MgAg2Sn (#225) was studied in DFT (r2SCAN), where its root-mean-square Fermi velocity equals 8.91 10⁵ m/s, its plasma frequency along a equals 5.63 eV, its plasma frequency along b equals 5.63 eV and its plasma frequency along c equals 5.63 eV.
In2Sn2Sb3 (R-3m) was studied in DFT (r2SCAN), where its root-mean-square Fermi velocity equals 10.24 10⁵ m/s, its plasma frequency along a equals 5.99 eV, its plasma frequency along b equals 5.99 eV and its plasma frequency along c equals 5.62 eV.
KBaSnNb3O9 (#156) was studied in DFT (r2SCAN), where its root-mean-square Fermi velocity equals 5.23 10⁵ m/s.
Within DFT (r2SCAN), W7GeSi4 (#129) is found to have a root-mean-square Fermi velocity of 3.44 10⁵ m/s, a plasma frequency along a of 2.75 eV, a plasma frequency along b of 2.75 eV and a plasma frequency along c of 2.55 eV.
V3B2 (#127) was studied in DFT (r2SCAN), where its root-mean-square Fermi velocity equals 4.42 10⁵ m/s, its plasma frequency along a equals 3.65 eV, its plasma frequency along b equals 3.65 eV and its plasma frequency along c equals 4.66 eV.
Within DFT (r2SCAN), InSn4 (#191) is found to have a root-mean-square Fermi velocity of 13.77 10⁵ m/s, a plasma frequency along a of 9.49 eV, a plasma frequency along b of 9.49 eV and a plasma frequency along c of 7.86 eV.
AgHg3 (#221) was studied in DFT (r2SCAN), where its root-mean-square Fermi velocity equals 11.80 10⁵ m/s, its plasma frequency along a equals 7.55 eV, its plasma frequency along b equals 7.55 eV and its plasma frequency along c equals 7.55 eV.
PtAl4 (#12) was studied in DFT (r2SCAN), where its root-mean-square Fermi velocity equals 5.66 10⁵ m/s, its plasma frequency along a equals 2.07 eV, its plasma frequency along b equals 2.45 eV and its plasma frequency along c equals 1.94 eV.